DFT-PBEsol predicts that Pt substituting for Pd in CaPd2NiGa4 (R-3m) (1 in 8) has a substitution energy of -0.18 eV. DFT-r2SCAN gives ordered Cd0.4Hg0.6S0.4Te0.6 (Cm) (remark: doubtful: the k-mesh, or the interpolation on it, may be too coarse) a lattice constant a of 7.711 Å and a lattice constant b of 4.471 Å. DFT-HSE06 predicts that Ba2MgGa7 (P-4m2) has a density of states within about 0.4 eV of the Fermi level of 0.247 states/eV per atom. DFT-PBEsol predicts that Sn substituting for Al in SrNiAl2 (Cmcm) (1 in 16) has a density of states within about 0.4 eV of the Fermi level of 0.511 states/eV per atom. DFT-r2SCAN predicts that the (11-20) surface of Y3Se2 (R-3m) (5.8 Å film) has a density of states within about 0.2 eV of the Fermi level of 0.991 states/eV per atom. optB88-vdW predicts that the point defect V_{O}[0] (next to 1 Fe and 1 Ti) in Sr3TiFe2O9 (P-3m1) (45-site supercell, all Δμ = 0 relative to the elemental phases) (remark: doubtful: it includes the strain energy of another functional's geometry) has a formation energy of 2.61 eV. DFT-PBEsol gives the point defect V_{Ba}[0] (site 2 of 2) in Ba3ScBi2O9 (P-3m1) (30-atom simulation cell) a density of states within about 0.4 eV of the Fermi level of 0.185 states/eV per atom. HSE12s gives the (11-20) ordered LaIn0.25Ga0.75 surface (R-3m) (slab thickness = 13.3 Å) a theoretical band gap of 0.00 eV.